Relaxed structures from a DFT study of Ni on B's site at the perfect screw dislocation in BN (F-43m)

They can include metastable forms and reference structures, such as a clean host or a free molecule. Learned potentials proposed many of the starting structures, and made any amorphous part.

The defect in the dipole's cell (B287N288Ni, charge -1, net moment 2 μB), relaxed in r2SCAN:
576
Lattice="13.5706 -12.5353 1.2763 13.1723 12.5353 -1.2763 0 0 10.2107" pbc="T T T"
N 7.883 5.996 -0.605
B 9.374 6.504 -0.48
N 9.376 8.051 -0.459
N 10.876 3.888 -0.35
B 18.264 6.557 -0.424
N 15.309 3.929 -0.263
B 12.352 4.421 -0.307
B 16.781 4.468 -0.314
N 12.346 5.982 -0.333
N 16.781 6.029 -0.349
B 13.821 6.519 -0.308
N 13.816 8.081 -0.286
B 10.855 8.577 -0.343
B 15.286 8.62 -0.279
N 10.855 10.126 -0.26
B 15.317 2.364 -0.177
N 15.27 10.186 -0.204
B 12.309 10.674 -0.179
N 13.864 1.822 -0.147
N 12.469 -0.29 0.036
N 16.846 -0.245 0.042
B 9.505 0.197 0.013
B 25.092 0.221 -0.002
B 2.745 0.283 0.015
B 13.908 0.253 -0.009
B 18.265 0.314 -0.027
B 16.911 -1.814 0.202
N 8.152 -0.382 0.248
B 7.049 0.391 0.241
N 2.714 1.851 0.159
B 4.161 2.399 0.245
N 11.045 -2.396 0.255
N 4.161 3.954 0.336
B 22.044 2.317 0.442
N 9.573 -4.474 0.456
B 19.944 -3.898 0.512
N 19.937 -2.34 0.466
B 8.083 -1.856 0.482
N 7.131 1.868 0.503
N 22.01 3.897 0.51
B 5.637 4.479 0.455
B 7.13 6.538 0.603
B 6.575 -3.894 0.768
N 6.571 -2.33 0.815
B 21.453 -1.854 0.787
N 20.477 1.865 0.812
B 8.648 2.335 0.792
N 8.639 3.896 0.764
B 19.009 4.479 0.831
N 10.121 5.972 0.844
N 19.007 6.036 0.809
N 5.086 -4.415 0.868
B 10.127 4.414 0.866
B 11.602 6.5 0.92
B 16.039 6.543 0.947
N 11.601 8.055 0.945
N 21.519 -0.383 1.022
B 20.412 0.393 1.05
N 13.098 3.905 1.004
N 17.52 3.954 0.955
B 14.569 4.443 1.001
N 14.564 6.007 0.971
N 16.033 8.108 0.966
B 13.071 8.595 1
B 3.555 -1.808 1.078
N 11.656 1.799 1.084
N 16.057 1.848 1.13
B 13.114 2.339 1.087
B 17.506 2.393 1.052
N 13.062 10.156 1.074
B 14.516 10.702 1.113
N 25.858 -0.297 1.232
N 3.503 -0.235 1.245
N 10.288 -0.317 1.346
N 14.66 -0.265 1.311
N 19.06 -0.213 1.32
B 11.713 0.225 1.271
B 22.88 0.193 1.252
B 0.553 0.251 1.28
B 4.925 0.325 1.326
B 16.099 0.28 1.269
B 14.701 -1.833 1.438
N 11.883 -10.741 1.465
B 13.325 -10.2 1.462
N 13.305 -8.631 1.546
N 13.247 -2.374 1.473
B 10.296 -1.877 1.528
N 4.911 1.881 1.519
B 14.768 -8.092 1.553
N 14.763 -6.528 1.584
B 11.797 -6.036 1.629
B 16.235 -5.991 1.609
N 11.794 -4.474 1.604
N 16.228 -4.429 1.589
B 13.261 -3.939 1.55
B 17.704 -3.897 1.631
N 17.683 -2.33 1.555
B 19.155 -1.794 1.587
N 22.799 1.781 1.597
B 10.323 -8.127 1.679
N 10.319 -6.559 1.706
N 8.835 -2.414 1.704
B 6.367 2.413 1.704
N 19.211 -6.507 1.756
B 8.827 -3.946 1.776
N 6.388 3.948 1.78
N 20.701 -4.444 1.872
B 21.261 4.434 1.869
N 7.884 5.996 1.948
B 7.33 -5.991 1.953
N 7.326 -4.432 1.964
B 7.884 4.443 1.951
B 22.201 -3.949 2.051
N 22.211 -2.421 2.119
B 19.741 2.407 2.139
N 19.756 3.948 2.064
B 9.375 6.503 2.074
B 18.266 6.554 2.127
N 9.377 8.048 2.094
B 4.338 -3.897 2.201
B 5.788 -1.793 2.246
N 9.426 1.781 2.229
N 10.876 3.888 2.203
B 12.351 4.421 2.247
B 16.786 4.469 2.237
N 12.346 5.983 2.22
N 16.782 6.03 2.204
B 13.82 6.52 2.245
B 10.857 8.575 2.207
N 4.32 -2.325 2.278
B 23.676 -1.884 2.29
N 18.269 1.876 2.329
B 10.892 2.318 2.284
N 15.312 3.93 2.291
N 13.815 8.082 2.267
B 15.285 8.62 2.274
N 10.859 10.124 2.285
N 15.269 10.187 2.349
N 13.866 1.823 2.408
B 15.321 2.365 2.377
B 12.313 10.673 2.37
N 1.312 -0.266 2.516
N 23.673 -0.327 2.465
N 5.699 -0.203 2.528
B 25.101 0.219 2.542
B 13.91 0.254 2.545
B 18.292 0.322 2.517
N 12.47 -0.29 2.59
N 16.863 -0.238 2.591
B 9.505 0.196 2.566
B 2.749 0.283 2.566
N 14.089 -10.715 2.695
B 15.536 -10.169 2.733
B 12.498 -1.857 2.726
N 2.72 1.851 2.709
B 11.103 -10.223 2.807
N 15.521 -8.604 2.819
N 14.01 -4.451 2.837
B 15.478 -3.914 2.832
N 11.045 -2.399 2.807
N 15.459 -2.349 2.757
B 16.919 -1.808 2.754
N 8.152 -0.382 2.801
B 7.049 0.39 2.794
B 4.164 2.4 2.796
N 11.082 -8.65 2.897
B 12.553 -8.118 2.854
B 16.985 -8.064 2.876
N 12.546 -6.551 2.883
N 16.983 -6.506 2.908
B 14.016 -6.016 2.86
B 11.048 -3.957 2.892
N 4.163 3.955 2.888
B 9.573 -6.036 3.029
B 18.462 -5.978 2.985
N 9.573 -4.482 3.008
N 18.458 -4.42 2.966
N 19.943 -2.337 3.018
B 8.083 -1.856 3.035
B 22.041 2.326 2.992
B 5.638 4.479 3.008
B 19.947 -3.897 3.065
N 7.131 1.868 3.056
N 22.018 3.893 3.057
N 8.082 -6.537 3.159
B 7.13 6.539 3.156
B 6.576 -3.897 3.319
B 21.46 -1.859 3.34
N 20.505 1.864 3.347
B 8.648 2.335 3.345
N 8.639 3.896 3.317
N 5.087 -4.417 3.421
N 6.572 -2.331 3.368
B 10.127 4.414 3.419
B 19.016 4.471 3.385
N 10.121 5.973 3.398
N 19.013 6.027 3.358
N 17.531 3.951 3.504
N 14.563 6.008 3.523
B 11.602 6.501 3.474
B 16.039 6.543 3.499
N 11.6 8.057 3.498
N 16.033 8.108 3.519
B 3.554 -1.808 3.632
N 21.532 -0.388 3.565
B 20.429 0.389 3.601
N 11.655 1.799 3.636
B 13.113 2.339 3.639
B 17.534 2.395 3.597
N 13.098 3.906 3.557
B 14.569 4.444 3.553
B 13.069 8.597 3.553
N 13.059 10.158 3.628
N 16.075 1.849 3.676
B 14.514 10.703 3.667
N 25.868 -0.299 3.774
N 3.503 -0.235 3.799
B 11.713 0.225 3.823
B 22.896 0.185 3.784
B 0.56 0.251 3.828
B 16.111 0.283 3.819
N 10.287 -0.318 3.898
N 14.667 -0.263 3.862
N 19.073 -0.209 3.87
B 4.925 0.325 3.88
N 11.881 -10.743 4
B 13.334 -10.199 4.007
N 13.249 -2.373 4.025
B 14.705 -1.831 3.99
N 13.31 -8.631 4.096
B 14.773 -8.091 4.105
N 14.765 -6.527 4.136
N 16.23 -4.427 4.141
B 13.263 -3.938 4.103
N 17.688 -2.327 4.107
B 10.296 -1.879 4.081
B 19.162 -1.793 4.142
N 22.83 1.768 4.081
N 4.91 1.881 4.072
B 10.332 -8.128 4.232
B 11.799 -6.037 4.183
B 16.236 -5.99 4.162
N 11.795 -4.474 4.157
B 17.707 -3.895 4.184
N 10.323 -6.563 4.258
N 19.212 -6.506 4.309
B 8.828 -3.951 4.327
N 8.835 -2.417 4.256
B 6.367 2.413 4.257
N 6.388 3.948 4.333
N 20.702 -4.444 4.425
B 21.268 4.432 4.435
B 7.333 -6.004 4.503
N 7.33 -4.442 4.511
B 7.883 4.443 4.504
N 7.884 5.996 4.501
B 22.203 -3.95 4.604
N 19.766 3.943 4.621
B 9.375 6.504 4.627
N 9.376 8.051 4.649
N 22.214 -2.425 4.669
B 19.756 2.408 4.708
B 18.265 6.552 4.678
B 4.338 -3.898 4.753
N 4.319 -2.325 4.831
B 23.685 -1.89 4.834
B 5.788 -1.793 4.798
N 9.425 1.781 4.782
B 10.892 2.318 4.836
N 10.876 3.888 4.755
N 15.312 3.93 4.84
B 12.351 4.421 4.799
B 16.786 4.468 4.788
N 12.345 5.984 4.773
N 16.782 6.028 4.754
B 13.82 6.521 4.798
N 13.815 8.083 4.82
B 10.854 8.58 4.763
B 15.285 8.621 4.827
N 10.854 10.129 4.844
N 18.282 1.876 4.881
B 15.322 2.365 4.924
N 15.268 10.187 4.902
B 12.307 10.677 4.927
N 23.695 -0.351 4.99
N 13.866 1.823 4.956
N 1.309 -0.265 5.07
N 12.47 -0.29 5.141
N 5.698 -0.203 5.081
N 16.869 -0.236 5.143
B 9.504 0.196 5.118
B 25.118 0.216 5.083
B 2.746 0.284 5.121
B 13.911 0.254 5.095
B 18.302 0.323 5.071
N 14.102 -10.714 5.236
B 11.128 -10.227 5.34
B 15.542 -10.169 5.281
N 15.461 -2.347 5.309
B 12.499 -1.857 5.278
B 16.923 -1.807 5.306
B 7.048 0.39 5.347
N 2.716 1.851 5.264
N 11.091 -8.652 5.443
N 15.524 -8.603 5.371
B 12.558 -8.118 5.407
B 16.986 -8.064 5.429
N 12.548 -6.551 5.436
B 14.018 -6.015 5.413
N 14.011 -4.451 5.39
B 11.049 -3.957 5.445
B 15.48 -3.913 5.385
N 11.045 -2.399 5.359
N 8.151 -0.383 5.352
B 4.161 2.399 5.351
N 4.162 3.954 5.442
N 16.984 -6.505 5.46
B 18.463 -5.978 5.537
N 18.458 -4.419 5.519
B 22.111 2.308 5.506
B 9.575 -6.037 5.584
N 9.574 -4.483 5.56
B 19.947 -3.896 5.617
N 19.945 -2.335 5.57
B 8.083 -1.857 5.586
N 7.13 1.867 5.609
N 22.038 3.884 5.608
B 5.637 4.479 5.561
N 8.086 -6.541 5.711
B 7.13 6.539 5.708
B 6.575 -3.897 5.869
N 6.571 -2.332 5.918
B 21.466 -1.856 5.891
N 20.528 1.85 5.917
B 8.647 2.335 5.897
N 8.639 3.896 5.87
B 19.01 4.472 5.944
N 19.009 6.029 5.909
N 5.087 -4.418 5.971
B 10.127 4.414 5.972
N 10.121 5.973 5.951
B 11.601 6.502 6.026
N 21.549 -0.391 6.104
B 17.514 2.394 6.143
N 13.098 3.906 6.108
N 17.524 3.952 6.053
B 14.569 4.444 6.104
N 14.564 6.007 6.075
B 16.039 6.543 6.051
N 11.599 8.058 6.052
N 16.033 8.107 6.071
B 13.068 8.598 6.106
B 3.553 -1.808 6.184
B 20.444 0.382 6.161
N 11.656 1.799 6.188
N 16.061 1.849 6.22
B 13.114 2.339 6.19
N 13.058 10.159 6.183
B 14.511 10.704 6.22
N 25.858 -0.297 6.333
B 22.942 0.169 6.29
N 14.663 -0.264 6.411
N 3.501 -0.235 6.352
N 19.077 -0.209 6.431
B 11.713 0.225 6.374
B 0.551 0.253 6.386
B 4.923 0.325 6.433
B 16.104 0.282 6.367
N 23 1.678 6.447
N 11.931 -10.745 6.519
B 13.351 -10.201 6.546
B 14.703 -1.832 6.541
N 10.287 -0.317 6.45
N 13.314 -8.63 6.648
N 13.248 -2.373 6.577
B 10.296 -1.878 6.633
N 4.909 1.881 6.625
B 14.772 -8.09 6.659
N 14.766 -6.526 6.689
B 11.799 -6.036 6.736
B 16.236 -5.99 6.715
N 11.795 -4.473 6.709
N 16.229 -4.428 6.694
B 13.262 -3.938 6.655
B 17.706 -3.896 6.736
N 17.686 -2.328 6.66
B 19.162 -1.793 6.696
B 10.337 -8.13 6.79
N 10.324 -6.561 6.811
N 8.835 -2.415 6.807
B 6.366 2.413 6.81
N 19.211 -6.506 6.862
B 8.827 -3.948 6.878
N 6.388 3.948 6.886
N 20.7 -4.443 6.978
B 21.254 4.47 7.016
B 7.327 -5.99 7.053
N 7.327 -4.434 7.059
B 7.883 4.443 7.057
N 7.883 5.997 7.054
B 22.2 -3.945 7.159
N 22.207 -2.417 7.227
N 19.743 3.95 7.184
B 9.374 6.505 7.18
B 18.264 6.554 7.232
N 9.375 8.052 7.201
B 4.338 -3.898 7.305
N 9.426 1.781 7.335
B 19.689 2.409 7.314
N 10.876 3.888 7.308
B 16.783 4.467 7.342
N 12.346 5.983 7.325
N 16.781 6.028 7.308
B 10.854 8.58 7.315
N 4.319 -2.325 7.383
B 23.672 -1.873 7.404
B 5.788 -1.793 7.35
N 18.226 1.875 7.417
B 10.892 2.318 7.388
N 15.31 3.929 7.393
B 12.352 4.421 7.351
B 13.82 6.52 7.35
N 13.815 8.082 7.373
B 15.285 8.621 7.379
N 10.852 10.13 7.399
N 13.865 1.822 7.508
B 15.318 2.364 7.475
N 15.268 10.187 7.454
B 12.305 10.678 7.481
N 1.305 -0.265 7.625
N 23.669 -0.329 7.573
N 5.698 -0.203 7.633
B 13.909 0.253 7.647
B 18.277 0.317 7.619
N 12.47 -0.29 7.693
N 16.854 -0.242 7.692
B 9.505 0.196 7.67
B 25.089 0.222 7.656
B 2.743 0.284 7.674
N 14.089 -10.715 7.798
B 15.533 -10.17 7.84
B 12.498 -1.856 7.83
N 2.713 1.851 7.818
B 11.162 -10.245 7.857
N 15.519 -8.605 7.925
N 14.009 -4.451 7.942
B 15.477 -3.916 7.937
N 11.045 -2.396 7.911
N 15.456 -2.35 7.861
B 16.914 -1.812 7.857
N 8.151 -0.382 7.905
B 7.048 0.39 7.899
Ni 21.918 2.197 7.857
B 4.16 2.399 7.903
N 11.087 -8.656 7.996
B 12.548 -8.12 7.963
B 16.984 -8.065 7.982
N 12.547 -6.55 7.989
N 16.982 -6.507 8.013
B 14.015 -6.017 7.965
B 11.05 -3.954 7.997
N 4.161 3.954 7.995
B 9.574 -6.027 8.136
B 18.461 -5.979 8.09
N 9.574 -4.476 8.111
N 18.456 -4.421 8.071
N 19.935 -2.335 8.123
B 8.083 -1.856 8.139
B 5.637 4.479 8.114
B 19.944 -3.896 8.17
N 7.13 1.868 8.162
N 21.999 4.06 8.205
N 8.072 -6.509 8.253
B 7.129 6.539 8.261
B 6.574 -3.896 8.423
B 21.447 -1.839 8.44
B 8.648 2.335 8.45
N 8.639 3.896 8.422
N 5.087 -4.417 8.524
N 6.572 -2.331 8.471
B 10.127 4.414 8.524
B 19.003 4.479 8.502
N 10.121 5.973 8.503
N 19.006 6.035 8.465
N 20.254 1.829 8.586
N 17.517 3.952 8.611
N 14.564 6.007 8.628
B 11.602 6.501 8.579
B 16.039 6.543 8.605
N 11.6 8.057 8.604
N 16.033 8.107 8.624
B 3.553 -1.808 8.737
N 21.493 -0.357 8.672
N 11.656 1.799 8.741
B 13.113 2.339 8.743
B 17.504 2.392 8.707
N 13.098 3.905 8.661
B 14.568 4.443 8.658
B 13.069 8.597 8.658
N 13.059 10.158 8.735
B 20.348 0.381 8.758
N 16.057 1.847 8.779
B 14.513 10.703 8.772
N 25.853 -0.296 8.892
N 3.501 -0.235 8.905
B 11.713 0.225 8.927
B 22.866 0.222 8.938
B 0.547 0.252 8.941
B 16.099 0.279 8.923
N 10.288 -0.317 9.003
N 14.66 -0.265 8.965
N 19.022 -0.248 8.997
B 4.923 0.325 8.985
N 11.875 -10.749 9.107
B 13.318 -10.203 9.12
N 13.248 -2.372 9.13
B 14.701 -1.833 9.095
N 13.302 -8.633 9.205
B 14.766 -8.094 9.212
N 14.762 -6.529 9.242
N 16.225 -4.432 9.247
B 13.262 -3.936 9.208
N 17.673 -2.341 9.214
B 10.296 -1.877 9.185
B 19.138 -1.804 9.248
N 4.909 1.881 9.178
B 11.799 -6.028 9.288
B 16.233 -5.993 9.267
N 11.798 -4.467 9.262
B 17.699 -3.901 9.289
B 10.302 -8.11 9.356
N 10.333 -6.537 9.363
N 19.211 -6.507 9.414
B 8.827 -3.945 9.433
N 8.835 -2.413 9.361
N 22.844 1.742 9.361
B 6.366 2.413 9.362
N 6.388 3.948 9.439
N 20.699 -4.442 9.53
B 21.264 4.457 9.527
B 7.326 -5.988 9.615
N 7.327 -4.432 9.618
B 7.883 4.443 9.609
B 22.197 -3.943 9.708
N 19.737 3.958 9.735
N 22.205 -2.412 9.776
B 19.672 2.406 9.831
B 4.338 -3.897 9.858
N 4.32 -2.325 9.935
B 5.788 -1.792 9.903
N 9.426 1.781 9.887
B 10.893 2.318 9.941
B 23.673 -1.882 9.954
N 18.218 1.872 10.012
N 23.669 -0.342 10.137
N 1.306 -0.265 10.177
N 5.699 -0.203 10.185
N 14.082 -10.715 10.355
B 15.53 -10.17 10.392
N 15.454 -2.352 10.416
B 12.498 -1.856 10.384
B 11.073 -10.227 10.486
N 15.518 -8.605 10.478
B 12.544 -8.12 10.514
B 16.983 -8.065 10.534
N 12.545 -6.55 10.542
B 14.014 -6.017 10.519
N 14.008 -4.452 10.496
B 15.475 -3.917 10.491
N 11.074 -8.646 10.561
N 16.982 -6.507 10.566
B 18.461 -5.979 10.643
N 18.455 -4.422 10.624
B 11.049 -3.953 10.55
B 9.571 -6.024 10.69
N 8.071 -6.509 10.834
